## Yb5Si4 in Pnma, #62
r2SCAN results
calculated E_gap: 0.00 eV

## RnF4 in P21/c
r2SCAN+rVV10 results
m* of holes at 2° from the c-axis: 1.4 m₀
mh* along b: 2.2 m₀
hole effective mass at 2° from the a* axis: 37 m₀